First-principles data

[r²SCAN+rVV10] CdZrBr6 (space group P-31c): electron density of states mass = 6.9 m_e, effective density of conduction states at 300 K = 4.5e+20 per cm³, distance to the next conduction band = 0.00 eV, hole mass = 3.4 m_e, hole density of states mass = 12 m_e, effective density of valence states at 300 K = 1e+21 per cm³
[r²SCAN+rVV10 shifted to the HSE06 gap] CsRb3K2Sb2 (space group No. 156): refractive index at 589 nm (across c) = 3.07, refractive index at 589 nm (along c) = 3.17
[DFT (r2SCAN)] UReB4 (space group No. 65): plasma frequency = 1.72 eV, rms Fermi velocity = 1.88 ×10⁵ m/s, resistivity times mean free path = 33.8 ×10⁻¹⁶ Ω m², lowest plasma frequency = 1.61 eV, highest plasma frequency = 1.80 eV, resistivity times mean free path along best axis = 30.5 ×10⁻¹⁶ Ω m²
[DFT (r2SCAN)] ScNi3Ge2 (space group No. 194): resistivity times mean free path along worst axis = 24.9 ×10⁻¹⁶ Ω m²